Calculated properties

[r²SCAN+rVV10] Ru(0001) with no preadsorbed species, band of the rock of CH3 bonded to C (the highest in wavenumber of 4 such; one mode per cell) at the reacting site after the step AlMe2(OiPr) → AlMe(OiPr)* + Me*, in-plane cell area of 1.0 nm² (remark: such values missed their lab check in r2SCAN+rVV10; the product may have lower forms): harmonic wavenumber = 1173 cm-1
[r²SCAN] amorphous In-Ga-Zn oxide (In:Ga:Zn = 3:2:1), O atom (bonded to 2 In and 2 Ga; 2.88 Å from the defect) at an O vacancy with one H 2.9 Å away (charge -1; as H on metal; the missing O was bonded to 1 In, 1 Ga and 2 Zn; the metals nearest to the vacant site are Ga at 1.7 Å, In at 1.9 Å, Zn at 2.2 Å, Zn at 2.3 Å and In at 3.6 Å) (remark: such values missed their lab check; a learned potential made the glass; it may ionize in a larger cell; metals trap two of the electrons, and in HSE06 such forms are almost never as stable as charge +1): quadrupole coupling C_Q of ¹⁷O = -3.35 MHz, field-gradient asymmetry η = 0.78
[TASK on r²SCAN geometries] Ti-doped α-Ga2O3 (R-3c) with 3.12% of the Ga sites substituted (1.3×10²¹ cm⁻³), dopants neutral and periodically arranged, cell fixed at undoped r2SCAN, Wyckoff site symmetry 1, no SOC (remark: not checked against measurements; another form is close in energy, and other methods may prefer it): theoretical mean energy of the majority-spin Ti d level in the gap (above the valence band edge) = 4.34 eV, theoretical bottom of the majority-spin Ti d level in the gap (above the valence band edge) = 4.33 eV, theoretical top of the majority-spin Ti d level in the gap (above the valence band edge) = 4.34 eV, filling of the majority-spin Ti d level in the gap = 100 %, share on Ti of the majority-spin Ti d level in the gap = 88 %
[r²SCAN ΔSCF on r²SCAN+rVV10 geometries] (101) face of alpha-cristobalite SiO2 carrying 4.9 hydroxyls per square nanometre as single silanols, Ni atom (in H3N2Ni; bonded to 2 N, and to 2 O of the surface) of the adsorbed product of the step O-Ni(acac)* + N2H4 → O-Ni(NHNH2)* + Hacac (earlier: Ni(acac)2 binds at O-H and loses acac as Hacac), areal coverage of 0.61 per square nanometer (remark: not checked against measurements; the product may have lower forms; less sure, as electrons probably drifted into a level that the hole pulls down; less sure for a transition metal in a compound): core-level Ni 2p3/2 binding-energy shift (relative to Ni bonded to 4 O in gaseous Ni(acac)2) = 0.37 eV, final-state (screening) part of the Ni 2p3/2 shift (relative to Ni bonded to 4 O in gaseous Ni(acac)2) = 0.27 eV
[transition-state theory on rev-vdW-DF2] a single Sb adatom on Si(111), with one Cl on each top Si atom (remark: the same calculation in r2SCAN+rVV10 missed its lab check on barriers; a barrier under about 0.01 eV isn't resolved; the adatom is metastable, as it's lower once it enters or rearranges the surface; the prefactor is assumed, and may be tenfold off; only a scale, as the barrier is under 3 kT): rate per path of hopping in the easiest direction (25 °C) = 4.6e+12 s⁻¹, rate per path of hopping in the easiest direction (100 °C) = 6.1e+12 s⁻¹, rate per path of hopping in the easiest direction (250 °C) = 9.1e+12 s⁻¹, rate per path of hopping in the easiest direction (400 °C) = 1.2e+13 s⁻¹
[HISS] zinc-blende GaAs in F-43m, Si on As's site next to a vacancy of As, net spin 0 μB at charge 0 and 1 μB at charge -1 (remark: one charge is never the lowest (negative U); such barriers missed their lab check, and real ones can be far lower): classical capture barrier from the configuration-coordinate curves (electron capture at charge 0) = 0.01 eV, Marcus capture barrier (electron capture at charge 0) = 0.01 eV, Marcus capture barrier (hole capture at charge -1) = 0.44 eV
[GGA-PBEsol] Be-Hf co-doped wurtzite GaN with 4.17% Be and 4.17% Hf on the cation sites, no applied stress, one SQS realization with cell contents Ga44Be2Hf2N48 (remark: not checked against measurements): longitudinal sound speed along c at open circuit = 7.64 km/s
[HSE06 ΔSCF on r²SCAN+rVV10 geometries] bare monoclinic HfO2(001), surface Hf atom (bonded to 6 O; 0.9 Å below the adsorbate-free surface's top heavy atom) beside reacted H2O2 (split into HO2 (on Hf) and H (on O)), coverage 0.95 per nm² (remark: its lab check passed, but had no case like this; the surface is metastable, as it has a lower form; other products may be lower; less sure for a transition metal in a compound): core-level Hf 4f7/2 binding-energy shift (relative to the substrate's own line) = 0.05 eV